Simulation summary

| Crystal | Space group | System | Functional | Remark | Result |
|---|---|---|---|---|---|
| Ti | P63/mmc | S migration by the interstitial mechanism, in the fastest direction, within the (001) plane, under 1 bar of S2, as if the solution stayed dilute and no compound formed | r2SCAN+rVV10 + harmonic transition-state theory on rescaled r2SCAN geometries and vibrations | not checked against measurements; beyond the dilute limit, so only a formal value | common logarithm of the permeability coefficient in atoms per metre per second at 100 °C 39.7; common logarithm of the permeability coefficient in atoms per metre per second at 400 °C 29.9; common logarithm of the permeability coefficient in atoms per metre per second at 800 °C 25.4 |
| gas-phase ion-pair formation e⁻ + In(iPr)2 → In(iPr)⁺ + iPr⁻ + e⁻ | - | - | CCSD(T)//ωB97X-D3(BJ) | not checked against measurements | 0 K thermochemical limit for the reaction 7.71 eV |
| Mg/Pd(100) (single adatom) | - | - | r2SCAN+rVV10 | this method missed its lab check on barriers; the slab's magnetism may be an artefact | Ed (hopping, easiest direction) 0.648 eV; adatom–substrate atom exchange barrier 1.117 eV |
| acetic acid adsorbed on bare amorphous HfO2 | - | coverage 0.84 per nm², reacted: split into C2H3O2 (on Hf) and H (on O), 1 O-H bond opened | HSE06-D3//r2SCAN+rVV10 | not checked against measurements; one small patch, and a learned potential made the glass; other products may be lower | energy change on reactive adsorption of the gas-phase molecule (negative if exothermic) -2.70 eV |
| a-InGaZnO (In:Ga:Zn = 3:2:1) | - | In atom (neighbours O at 2.09, 2.12, 2.13, 2.20 and 2.23 Å; nearest metal Ga at 3.27 Å), sample 6, generated by quenching, no defect introduced | r2SCAN meta-GGA | not checked against measurements; a learned potential made the glass | initial-state ΔBE(In 1s) vs. the In mean in the defect-free film 0.18 eV |
| a Ga dangling bond (backed by three N) with added Br near the interface of SiO2 on the polar faces of GaN | - | 0.7 Å into the GaN from interface 1, the Ga face, (0001), of GaN against SiO2 | HSE06 hybrid DFT | one site in one model; the passivant doesn't stay bonded at the defect; the defect moves or rebonds away from this site | net spin moment of the cell at charge -1 1 μB; shortest bond length of the Br atom, to Ga, charge state -1 2.397 Å; IAO charge of the Br atom, charge state -1 -0.04 e; maximum Hirshfeld spin moment on a single atom (Ga), charge state -1 0.51 μB |
| tetragonal (P42/nmc) HfO2 co-doped with 6.25 at.% Y and 3.12 at.% Mo (cation basis) | - | unstressed, disorder represented by a single Hf29Y2MoO64 quasirandom cell | r2SCAN+rVV10 | - | cell volume divided by the number of cation sites 33.30 Å^3 |
| wurtzite GaN | P63mc | interstitial N next to interstitial N, charge +1, C1 symmetry, local vibrational mode: the 5th highest of 7, in a phonon gap | r2SCAN meta-GGA | its lab check passed, but had no case like this | ω_harm 504 cm⁻¹; harmonic frequency with ¹⁵N substituted for ¹⁴N at both N atoms of the defect 502 cm⁻¹; vibrational frequency in the harmonic approximation with an N at 1.40 Å from the defect's N labeled as ¹⁵N rather than ¹⁴N 494 cm⁻¹ |
| TiCl4 adsorbate on the Si termination of TiSi2(111) (C54 structure) with an existing hydrogen adlayer of 17.6 atoms nm⁻² | - | A = 1.36 nm² | optB88-vdW//rev-vdW-DF2 | the same calculation in rev-vdW-DF2 missed its lab check on clean surfaces; the surface itself rearranges; the layer has a lower arrangement that the search missed; the search may have missed a lower arrangement of the layer; may include a further rebuilding of the surface; it binds differently on the clean surface | ΔE_ads relative to the clean surface (positive = weaker adsorption) 0.23 eV |
| tetragonal SrTiO3 | I4/mcm | Ru substituting for Ti (RuTi), total magnetic moment 2 μB for q = 0 and 1 μB for q = -1 | HSE06 hybrid DFT | the carrier changes its orbital on the way; depends on the cell's size; may include a distortion of the host itself; from an extrapolated curve; such barriers missed their lab check, and real ones can be far lower | classical electron capture barrier at charge 0 from the configuration coordinate diagram 0.01 eV; classical hole capture barrier at charge -1 from the configuration coordinate diagram 0.75 eV |
| reaction Rh(EtCp)(cod)* → Rh(EtCp)* + cod* on Rh(111) precovered with 10.2 H per nm² | - | 1.57 nm² cell, cod: 1,5-cyclooctadiene | harmonic transition-state theory on RPBE//rev-vdW-DF2 | any barrier to entering the layer is left out; DFT didn't follow the whole path; may be too fast, as any rise to the separated fragments isn't counted | log₁₀ of the reaction probability per gas-surface collision at 300 °C, without blocking by the layer -24.6 |
| amorphous InGaZnO4 | - | In atom (bonded to 5 O; 2.68 Å from the defect) at an O vacancy holding two H (charge 0; as one H on metal and a hydroxyl; the missing O was bonded to 3 In; nearest metals In at 2.0 Å, In at 2.2 Å, In at 2.3 Å, Zn at 3.0 Å and In at 3.2 Å) | LAK on r2SCAN geometries | such values missed their lab check, which had only other elements; a learned potential made the glass; includes a lasting rearrangement of the glass | ¹¹⁵In quadrupolar coupling constant C_Q 404 MHz |